DFT results

When rhombohedral perovskite potassium niobium oxide is calculated with DFT (r2SCAN), the length of lattice vector a is 5.681 angstrom and the c-axis length is 6.985 angstrom.
When TiMoC in P3m1 is calculated with DFT-PBEsol, the length of lattice vector a is 2.988 angstrom and the c-axis length is 4.777 angstrom.
When VNbO4 in I-4m2 is calculated with DFT-PBEsol, the length of lattice vector a is 3.861 angstrom, the c-axis length is 9.599 angstrom, the mass per unit volume is 4.825 g/cc, the nearest-neighbor distance averaged over all atoms is 1.969 angstrom and the average distance from Nb to its 6 nearest neighbors is 1.981 angstrom.
When Sc3In2AlN6 in P4mm is calculated with DFT (r2SCAN), the length of lattice vector a is 3.196 angstrom and the c-axis length is 13.47 angstrom.
We ran PBE+D3(BJ) on Cl_S (site 5 of 6) in ordered MoS1.5Se0.25Te0.25 in P3m1 (sublattice concentration 1/18) and found that its length of lattice vector a is 3.207 angstrom, its c-axis length is 24.62 angstrom, its average distance from the dopant site to its 3 nearest neighbors is 2.512 angstrom and its volumetric strain based on volume per atom is 0.039 %.
We ran DFT-PBEsol on antiferrodistortive STO and found that its length of lattice vector a is 5.496 angstrom and its c-axis length is 7.816 angstrom. Measurements on it find a = 5.51, c = 7.798 Å (tetragonal, below 105 K).
We ran rev-vdW-DF2 on MnNiSe2 in R3m and found that its length of lattice vector a is 3.810 angstrom, its c-axis length is 18.71 angstrom, its mass per unit volume is 5.750 g/cc, its nearest-neighbor distance averaged over all atoms is 2.363 angstrom and its mean interlayer distance is 6.237 angstrom.
We ran DFT (r2SCAN) on Bi_Pb (site 2 of 2) in Pb2SnTiO6 in R3m (sublattice concentration 1/6) and found that its length of lattice vector a is 5.725 angstrom, its c-axis length is 14.09 angstrom, its average distance from the dopant site to its 3 nearest neighbors is 2.212 angstrom and its volumetric strain based on volume per atom is 1.824 %.